Calculated properties

rev-vdW-DF2 gives SnSeS (Pc) an average electron effective mass of 0.20 m0.
r2SCAN+SOC gives the (001) GaIrSc surface (Pnma) (15.0 Å thick film) a work function φ of 4.49 eV.
rVV10 predicts that O_S (next to 1 Nb and 2 Ta) in WNb2TaS8 (Pmm2) (1/16 substitution) has a density of electronic states g(E) within roughly 0.4 eV on either side of the Fermi level of 0.541 states/eV per atom.
r²SCAN gives Nb substituting for Ti in Ti3Ir2In3 (P-62m) (1 in 9) a density of electronic states g(E) within roughly 0.4 eV on either side of the Fermi level of 0.472 states/eV per atom.
HSE06 predicts that the (0001) Y4La surface (R-3m) (14.4 Å thick film) (remark: doubtful: it includes the strain energy of another functional's geometry) has a surface energy of 0.94 J/m².
r²SCAN predicts that the (100) surface of CaInO2Cl (C2/m) (21.6 Å film) has a calculated Eg (direct) of 2.632 eV.
r²SCAN gives the (100) surface of BaTiRhP2 (I-4m2) (3.9 Å film) (remark: doubtful: it includes the strain energy of another functional's geometry) a surface energy of 1.22 J/m².
PBEsol predicts that In_Ge in MgK2GeS4 (C2) (1/4 substitution) has a cell length a of 9.777 Å, a lattice parameter b of 8.314 Å, a length of lattice vector c of 7.073 Å, an average of the 4 shortest interatomic distances from the doping site of 2.444 Å and a ΔV_atom/V_atom of 1.274 %.
r²SCAN gives SrNiF4 (Cmc21) (remark: not the ground state) a maximum atom-resolved spin moment of 1.758 μB.
PBEsol predicts that Co2PtPd (P4/mmm) has a net magnetization of 1.11 μB/atom.
PET-MAD-S 1.6 (machine-learned potential) predicts that Hg2CdS3 (Cmc21) has a formation energy of -0.43 eV per atom.
HSE06 gives Nb_Ta in Mo5Ta4 (I4/mmm) (1/12 substitution) a density of electronic states g(E) within roughly 0.4 eV on either side of the Fermi level of 0.547 states/eV per atom.
LDA gives Rh2Mg2Sr (I4/mmm) a density of electronic states g(E) within roughly 0.4 eV on either side of the Fermi level of 0.582 states/eV per atom.
PBEsol+DMFT gives Vac_Ir[0] in NiIrY2B2N2 (P-4m2) (32-site supercell) a largest lasting magnetic moment of any d shell in the paramagnetic regime of 0.038 μB and a largest instantaneous d-shell magnetic moment of 1.045 μB.
SCAN gives Co2AlSi2 (C2/m) a calculated electronic band gap of 0.00 eV.
PBEsol gives Cr_Co in L21 AlCo2Ti (1/16 substitution) a density of electronic states g(E) within roughly 0.4 eV on either side of the Fermi level of 0.631 states/eV per atom, a spin polarization near the Fermi level of 23.83 %, a cell spin magnetic moment of 4.6 μB and a maximum atom-resolved spin moment of 0.533 μB.